H solute atom at the [11̄0]-axis Σ3 symmetric tilt CSL boundary on the (111) plane of bcc Ta, most energetically favourable interstice, solute density of one atom per 0.76 nm² by r2SCAN (remark: this method missed its lab check) → solute segregation energy, referenced to an interstitial site in bulk Ta (negative values favour segregation) -0.06 eV